Calculated properties

Within r²SCAN with spin–orbit coupling, conduction electrons in chalcopyrite AgInS2 [I-42d] (remark: The undoped crystal's own electrons and holes change the coefficient by 10 μV/K or more up to 10¹⁸ per cm³ at 900 K, and the second set's often at heavier doping and lower temperature too. Those values hang on the gap, and on giving electrons and holes the same relaxation time. r2SCAN usually makes a gap too narrow. HSE06 gives these bands a gap of 1.48 eV) is found to have a thermopower S with 1e+18 carriers/cm³ at 300 K of -243 μV K⁻¹, a thermopower S with 1e+19 carriers/cm³ at 300 K of -89 μV K⁻¹ and a thermopower S with 1e+20 carriers/cm³ at 300 K of -26 μV K⁻¹.
Conduction electrons in yttrium copper sulfide (YCu3S3) [P-31m] was studied in r²SCAN with spin–orbit coupling, where its thermopower S with 1e+18 carriers/cm³ at 300 K equals -611 μV K⁻¹, its thermopower S with 1e+19 carriers/cm³ at 300 K equals -414 μV K⁻¹, its thermopower S with 1e+20 carriers/cm³ at 300 K equals -225 μV K⁻¹ and its thermopower S with 1e+21 carriers/cm³ at 300 K equals -80 μV K⁻¹.